Simulation summary

In5AlP4Sb2 (space group P3m1)
functional: PET-OMat-S (machine-learned potential)
remark: without LO-TO splitting
highest Γ-point phonon frequency: 403 1/cm

Pt₅Rh (space group C2/m, No. 12)
functional: PET-OMat-S (machine-learned potential)
remark: without LO-TO splitting
highest Γ-point phonon frequency: 195 1/cm